Computed values

r2SCAN + a Boltzmann-Landauer line model predicts that a polycrystalline hcp Ru interconnect line with a 1 nm nonconducting liner (depth-to-width ratio 2, at 295 K, specularity p = 0, grain length equal to conductor width) (remark: not checked against measurements; some of the line model's inputs missed their lab checks; the comparison may favor copper; the functionals differ widely on the bulk resistivity; the grain boundaries' resistance may not be converged) has a resistance ratio to a Cu line with a 2 nm liner in a 10 nm wide trench of 1.20, a resistance ratio to a Cu line with a 2 nm liner in a 20 nm wide trench of 1.90 and a resistance ratio to a Cu line with a 2 nm liner in a 50 nm wide trench of 2.70.
harmonic transition-state theory on r2SCAN+rVV10//rev-vdW-DF2 predicts that Mo(NH3)(CO)2* → Mo(NH3)(CO)* + CO* on the Mo/N-terminated β-Mo2N(001) surface (remark: the same calculation in rev-vdW-DF2 missed its lab check on barriers; the surface itself rearranges; no saddle, as the path falls straight to the products) has a log10 of the forward rate coefficient in s⁻¹ at 200 °C of 3.1, a log10 of the forward rate coefficient in s⁻¹ at 300 °C of 4.9 and a log10 of the forward rate coefficient in s⁻¹ at 400 °C of 6.2.
HSEsol predicts that substitutional Ti on the Hf site (Ti(Hf)) in baddeleyite-type HfO2 (most favourable atomic arrangement for each defect charge) (remark: not checked against measurements) has a donor level (+/0) above Ev of 0.27 eV, a pressure dependence of the (+1/0) level above EV, d(ET − EV)/dP of 8 meV/GPa and a linear pressure coefficient of E_CBM − ε(+1/0) of 3 meV/GPa.
harmonic transition-state theory on RPBE//rev-vdW-DF2 gives the dissociation of adsorbed SiH4 into adsorbed SiH3 and H on (CH3)3CN-precovered Mo(110) (1.7 (CH3)3CN per nm²) (surface cell area 1.75 nm²) (remark: no saddle was found on the path) a log10 of the unblocked reaction probability per gas-surface encounter at 300 °C (no blocking by the layer) of 0.0.
r2SCAN meta-GGA gives an O atom (bonded to 2 In and 1 Zn; 3.00 Å from the defect) at interstitial H (charge -1; as H on metal; nearest metals Ga at 1.6 Å, Zn at 1.8 Å, Ga at 3.0 Å, Zn at 3.2 Å and Ga at 3.3 Å) in InGaZnO4 in a low-density amorphous state at 5.24 g/cm³ (remark: not checked against measurements; a learned potential made the glass; usually not the lowest form at this charge; without the cell's charged background, about 0.2 eV higher per unit of positive charge; with the core hole its sign may differ) an O 1s binding energy shift in the initial-state approximation, relative to the O mean in the pristine film of -0.06 eV and an O 1s BE shift (initial state only, same atom, defective minus pristine) of 0.12 eV.
ωB97X-D3(BJ) predicts that gaseous PtI⁻ (singlet, anion of: platinum monoiodide) has an interatomic distance d(Pt-I) of 2.462 Å.
r2SCAN+rVV10 predicts that a C atom (in C14H17Ru; bonded to 3 C and Ru; one of 2 alike) of the adsorbed product of the step Ru(EtCp)2 → C14H17Ru* + H* (Ru(EtCp)2 dissociates at a C-H bond of an ethyl's CH3) on bare Ir(111) (coverage 0.98 per nm²) (remark: the product may have lower forms) has a length of the shortest carbon–carbon bond of 1.42 Å, a largest bonded C–C distance of 1.48 Å, a d(C–Ru) of 2.17 Å and a height above the topmost non-hydrogen atom of the adsorbate-free surface of 3.2 Å.
HSE06 on r2SCAN geometries gives a Zn atom (bonded to 4 O at 1.91 to 2.08 Å) in In-Ga-Zn oxide (amorphous, 1:1:2 metal atomic ratio) (defect-free, melt-quenched sample 4) (remark: such values missed their lab check; a learned potential made the glass; the sign means little, as η is near 1) a ⁶⁷Zn NQCC (C_Q) of -25.7 MHz.
DD-r2SCAN predicts that substitutional Sb on the Si site (Sb(Si)) in beta-Si3N4 (total magnetization (μB): 1 for q = 0, 0 for q = -1, metastable minimum for q = 0) (remark: it has rearranged away from the named sites; one charge is never the lowest (negative U); such values missed their lab check) has a vertical emission energy for radiative capture of an electron by the defect in charge state 0 of 3.59 eV, a vertical photoionization energy for electron emission from charge state -1 of 5.55 eV, a classical (Franck-Condon) emission energy for radiative hole capture at charge -1 of 1.40 eV and a Franck-Condon photoionization energy for hole release from charge 0 of 3.36 eV.
r2SCAN+rVV10//rev-vdW-DF2 predicts that atomic N adsorbed on Rh(111) precovered with 7.9 NH per nm² (1.01 nm² cell) (remark: the same calculation in rev-vdW-DF2 missed its lab check on clean surfaces; the slab's lower magnetic state isn't used) has a formation energy referenced to gas-phase NH3 and H2 of 1.58 eV and a shift in adsorption energy vs. the clean surface (positive if weaker) of 1.23 eV.
DFT (PBEsol) gives La-doped tetragonal (P42/nmc) ZrO2 with La on 12.5% of cation sites and compensating vacancies on 3.12% of O sites (epitaxially strained to the (111) plane of the polar phase at -2% biaxial strain, in its own lowest-energy orientation, single Zr28La4O62 SQS) (remark: the same calculation in r2SCAN+rVV10 missed its lab check; the tetragonal cell is distorted, and is tetragonal only on average) a one third of the trace of the static dielectric tensor at fixed strain of 36.5, a static permittivity normal to the film at fixed strain, with its fourfold axis at about 55° to the film's normal of 43.6, a smallest principal component of the clamped static dielectric tensor of 24.1, an ε2^S (static, ε1^S ≤ ε2^S ≤ ε3^S, principal values) of 33.1 and a largest principal static dielectric constant at fixed strain of 52.2.
DFT (PBEsol) predicts that the Al-terminated θ-CuAl2(110)/Al2-terminated θ-CuAl2(110) interface with 11.5 × 10¹⁴ F atoms/cm² (written bottom/top, parallel close-packed rows) (remark: the same calculation in r2SCAN missed its lab check; an idealized interface; the parted faces rebuild; a lower structure may exist) has a W_sep at the weakest cut of 0.67 J/m².